At the rMGGAC level, the (0001) surface of Au2Bi3 in P63/mmc (13.3 Å film) (remark: doubtful) shows a density of states within about 0.2 eV of the Fermi level of 0.613 states/eV per atom. According to vdW-DF-C09, the (110) surface of La4Pd2Sn5 in C2/m (12.9 Å film) has a density of states within about 0.2 eV of the Fermi level of 0.703 states/eV per atom. At the GGA-PBEsol level, CaAg4Zn2 in I4/mmm shows a density of states within about 0.2 eV of the Fermi level of 0.341 states/eV per atom. According to GGA-PBEsol, TiNi3Al4(1 0 0) in I4/mmm, #139 (7.7 Å thick) has a density of states within about 0.2 eV of the Fermi level of 0.927 states/eV per atom, a spin polarisation near the Fermi level of 0.93 % and a largest spin moment on one atom of 0.103 μB. At the r2SCAN+rVV10+SOC level, the (001) surface of YGeBi in Cmcm (12.4 Å film) shows a density of states within about 0.2 eV of the Fermi level of 0.434 states/eV per atom. According to mBEEF, YFeB(1 0 0) in P4/nmm, #129 (3.5 Å thick) has a density of states within about 0.2 eV of the Fermi level of 0.911 states/eV per atom, a spin polarisation near the Fermi level of -18.07 % and a largest spin moment on one atom of 1.186 μB. At the r2SCAN+SOC level, CoNiInSb in P21, #4 shows a density of states within about 0.2 eV of the Fermi level of 0.557 states/eV per atom. According to HSE06, MgCu2Zn4(1 0 0) in I4/mmm, #139 (9.5 Å thick) (remark: doubtful) has a density of states within about 0.2 eV of the Fermi level of 0.193 states/eV per atom. According to HSE06, europium dicarbide (EuC2) in I4/mmm, #139 has a density of states within about 0.2 eV of the Fermi level of 0.408 states/eV per atom, a spin polarisation near the Fermi level of 82.82 % and a largest spin moment on one atom of 6.685 μB. At the HSE06 level, HfZr2Cu in P4/mmm shows a density of states within about 0.2 eV of the Fermi level of 0.557 states/eV per atom and a mean Fermi velocity of 3.383 10⁵ m/s. According to r²SCAN, the (010) surface of Y2PtGa2 in C2/m (6.4 Å film) has a density of states within about 0.2 eV of the Fermi level of 0.829 states/eV per atom. According to mBEEF, ZrTiGe in P-62m, #189 has a density of states within about 0.2 eV of the Fermi level of 0.619 states/eV per atom. At the GGA-PBEsol level, a (100) film of Ba3AuAg3 (about 11 Å thick (on the ordered crystal's own axes), with Cd for the outermost Ag) shows a density of states within about 0.2 eV of the Fermi level of 0.679 states/eV per atom. According to r²SCAN, Ge4C(11-20) in R-3m, #166 (3.7 Å thick) has a density of states within about 0.2 eV of the Fermi level of 0.528 states/eV per atom. According to HSE06, Ti4NiAl7(0 0 1) in Immm, #71 (6.0 Å thick) has a density of states within about 0.2 eV of the Fermi level of 0.673 states/eV per atom. At the mBEEF level, RhPt2Sn4(10-11) in R-3m, #166 (10.9 Å thick) (remark: doubtful) shows a density of states within about 0.2 eV of the Fermi level of 0.429 states/eV per atom.